DFT results

Within r²SCAN+rVV10, RbNaZnTe2 (C2/c) is found to have an effective electron mass at 19° to the c direction of 0.21 m_0, a conduction-band effective mass 19° off the bc-plane normal of 0.23 m_0 and a b-axis electron effective mass of 0.24 m_0.
Within r2SCAN, La2Zn3Ga5 (Ibam) is found to have a principal EFG component Vzz at the La site of 5.06 ×10²¹ V/m², an EFG asymmetry parameter η at the La site of 0.02, a magnitude of CQ(La) of 25.2 MHz and a highest NQR transition frequency for La of 5.41 MHz.
Within r²SCAN+rVV10, RbKCd2Cl6 (Cmcm) is found to have an energy above the convex hull of 92 meV/atom, a cohesive energy of 2.96 eV atom⁻¹ and a density of 3.09 g/cc.
NaZnInCl6 (P-31c) was studied in r²SCAN+rVV10, where its energy above the convex hull equals 4 meV/atom, its cohesive energy equals 3.08 eV atom⁻¹ and its density equals 3.26 g/cc.
Ca2LaNi (Amm2) was studied in r2SCAN, where its principal EFG component Vzz at the La site equals -7.17 ×10²¹ V/m², its EFG asymmetry parameter η at the La site equals 0.12, its magnitude of CQ(La) equals 35.7 MHz, its highest NQR transition frequency for La equals 7.65 MHz, its principal EFG component Vzz at the Ni site equals -7.91 ×10²¹ V/m² and its EFG asymmetry parameter η at the Ni site equals 0.29.
Within r2SCAN, HfZr3As2P2 (P3m1) is found to have an absorptive part ε2 of the interband dielectric function averaged from 800 to 2500 nm of 34.
Within r2SCAN, Pd3Tl2Se2 (R-3m) is found to have an average Bader charge of Pd of -0.05 e, an average Bader charge of Tl of 0.48 e and an average Bader charge of Se of -0.41 e.
Within r2SCAN, CeAuGe (P63/mmc) is found to have a Ge 4s PDOS per atom integrated over occupied states of 1.4, a band center ε_4s − EF of occupied Ge states of -8.82 eV, a Ge 4p PDOS per atom integrated over occupied states of 3.2 and a band center ε_4p − EF of occupied Ge states of -2.61 eV.
Within r²SCAN+rVV10, Na3GdI6 (C2) is found to have a valence-band effective DOS at 300 K of 4.8e+19 cm^-3, a VB1–VB2 splitting in the spin channel of the VBM of 0.00 eV and an energy spacing ΔE between the α- and β-spin valence-band tops of 0.08 eV.
Within r2SCAN, V8GaC4 (C2/m) is found to have a volume-normalized absorption cross section of a small nanosphere in water (400–700 nm) of 12 μm²/μm³ and a volume-normalized absorption cross section of a small nanosphere in water (700–1350 nm) of 4.2 μm²/μm³.
Y4RuIr (C2/c) was studied in r2SCAN, where its Y 4d projected DOS at the Fermi level (states/eV per Y atom) equals 0.66, its Ru 4d projected DOS at the Fermi level (states/eV per Ru atom) equals 0.21 and its Ir 5d projected DOS at the Fermi level (states/eV per Ir atom) equals 0.18.
Within HSE06, Rb3Pm2HoSe6 (C2/m) (remark: 4f levels left out) is found to have a theoretical band-gap energy of 2.7 eV.